Calculated properties

HSE06 run on monoclinic SnBeRb₂Te₄ (C2/c) finished: theoretical Eg^dir = 1.12 eV
PBEsol run on Hf3Ti2SnB8 (P-6m2) finished: phonon contribution to the resistivity at T = 300 K along the best-conducting axis, including spin-orbit effects = 8.73 μΩ-cm, resistivity anisotropy ρ_max/ρ_min with SOC = 2.13, electrical resistivity due to phonon scattering at 77 K in the Ziman approximation, with spin-orbit interaction = 1.11 μΩ-cm, temperature coefficient of the phonon-limited resistivity at 300 K with spin-orbit coupling = 0.446 % per K, τ_Drude (300 K, SOC) = 34.8 fs, PBEsol plasma energy including spin-orbit coupling = 3.64 eV
r²SCAN+rVV10 run on rhombohedral TlTe (R3m) finished: crystallographic density Dx = 7.42 g cm⁻³, formation energy ΔEcp relative to the most competing phases = 160 meV atom⁻¹, cohesive energy per atom = 2.54 eV atom⁻¹, N(EF) = 0.08 per eV per atom; vs experimental value: TlTe (tetragonal, I4/mcm): density = 8.42 g/cm³
r²SCAN+rVV10 run on monoclinic SnHg₂Ag₃CsAs₄Te₂Se₁₀ (C2) finished: formation energy ΔEcp relative to the most competing phases = 24 meV atom⁻¹
r2SCAN run on monoclinic W₆O₁₅N (Pm) finished: largest local moment = 0.13 μB, μ_0M_s = 0.03 T, absolute value of the spin polarization at EF = 7 %, ferromagnetic stabilization energy relative to the lowest competing magnetic order = 7 meV per magnetic atom
HSE06 run on MgGe4Te5 (R-3m) finished: theoretical energy band gap = 0.54 eV
r2SCAN run on tetragonal GaBeNi₂ (P4/mmm) finished: ΔEf = -0.38 eV atom⁻¹
r2SCAN run on tetragonal AlMg₂AgS₄ (I-42m) finished: net magnetization = 0.00 μB/atom
strained cells' levels (r²SCAN, without spin-orbit coupling) run on hexagonal MoW₃Se₈ (P-6m2) finished: electron deformation potential = 2.2 eV
r2SCAN run on orthorhombic LaTiO3 (Pnma) finished: T_vis (daylight, 10 nm thick film) = 77 %, −Re(ε)/Im(ε) at a wavelength of 633 nm = 0.00, R(633 nm) = 15 %, reflectance difference between polarizations at 633 nm = 4 points, mean imaginary relative permittivity ε″ due to interband transitions in the 800–2500 nm range = 11.6, average C_abs/V of a small sphere in water (λ = 700–1350 nm) = 13.7 μm² per μm³
r²SCAN+rVV10 run on cubic IrAsTe (P2₁3), temperature: 300 finished: largest eigenvalue of κ_lat (r2SCAN, phonon BTE, T = 300 K) = 21.89 W/(m·K), r2SCAN-BTE orientationally averaged lattice thermal conductivity at 300 K in the isotopically pure limit = 22.58 W/(m·K), four-phonon scattering fraction for heat-carrying modes at 300 K from the Boltzmann transport equation with r2SCAN = 1.9 %, phonon mean free path at which the normalized cumulative κL reaches 0.5 (BTE with r2SCAN, T = 300 K) = 138.8 nm, κ_lat along the a axis at 300 K from the phonon Boltzmann equation in r2SCAN = 21.89 W/(m·K), lattice contribution to the thermal conductivity along b at 300 K (Boltzmann transport, r2SCAN meta-GGA) = 21.89 W/(m·K)
r²SCAN+rVV10 run on cubic LiTe₃ (310) (Im-3m) finished: specific surface energy = 0.34 J/m2
r2SCAN run on TlBi (Pm-3m) finished: cell volume per atom = 30.8 Å³ per atom
r²SCAN+D4 run on orthorhombic ScSbS₃ (Pnma) finished: crystallographic density Dx = 3.79 g cm⁻³, formation energy ΔEcp relative to the most competing phases = 1 meV atom⁻¹
r²SCAN+rVV10 run on monoclinic Hf₂O₃Se (P2₁) finished: G-modulus = 58 GPa, tensile modulus = 154 GPa
r²SCAN+rVV10 run on MgAl2Se4 (I-42m) finished: G-modulus = 21 GPa, tensile modulus = 54 GPa
r2SCAN run on Y4Si12O5 (P-3m1), temperature: 300 finished: r2SCAN-BTE orientationally averaged lattice thermal conductivity at 300 K in the isotopically pure limit = 7.57 W/(m·K), four-phonon scattering fraction for heat-carrying modes at 300 K from the Boltzmann transport equation with r2SCAN = 14.7 %, phonon mean free path at which the normalized cumulative κL reaches 0.5 (BTE with r2SCAN, T = 300 K) = 17.5 nm
r2SCAN run on Si8H3Br3 (P63) finished: crystallographic density Dx = 2.52 g cm⁻³, formation energy ΔEcp relative to the most competing phases = 75 meV atom⁻¹, cohesive energy per atom = 3.64 eV atom⁻¹
r²SCAN+rVV10 run on α-Mg₂C₃ finished: crystallographic density Dx = 2.26 g cm⁻³, formation energy ΔEcp relative to the most competing phases = 61 meV atom⁻¹, cohesive energy per atom = 5.29 eV atom⁻¹; vs experimental value: density = 2.204 g/cm³ (X-ray)
r2SCAN run on cubic WAgO₃ (Pm-3m) finished: crystallographic density Dx = 9.54 g cm⁻³, formation energy ΔEcp relative to the most competing phases = 242 meV atom⁻¹, cohesive energy per atom = 5.48 eV atom⁻¹, N(EF) = 0.22 per eV per atom
Boltzmann equation in r²SCAN+rVV10 run on rhombohedral In₆Cu₃TlGeSe₁₃ (R3), temperature: 300 finished: average κ_lat (r2SCAN+vdW, 300 K) = 0.30 W/(m·K), 300 K lattice thermal conductivity (LTC) in the lowest-κ direction from r2SCAN Boltzmann transport calculations = 0.29 W/(m·K), κL anisotropy (max/min) at 300 K from the r²SCAN phonon BTE = 1.09, mean relative spectral width of the phonon modes at 300 K from Boltzmann transport theory at the r²SCAN level = 5.60 %, relative coherence contribution to the lattice thermal conductivity at 300 K (BTE, r2SCAN) = 56.00 %
r²SCAN+rVV10 run on cubic ReHfK₂O₆ (Fm-3m) finished: G-modulus = 121 GPa, tensile modulus = 300 GPa
G0W0 from r²SCAN run on hexagonal AlScO₃ (P6₃/mmc) finished: theoretical spin-orbit-corrected G0W0 minimum direct gap = 7.32 eV, theoretical difference between the direct and fundamental band gaps (G0W0+SOC) = 0.21 eV
r²SCAN+U, with Tm³⁺ and U = 5 eV run on trigonal Tm₅H₄F₁₁ (P-3m1), U: 5, valence: 3 finished: Eg (r2SCAN+U, 4f electrons included) = 2.49 eV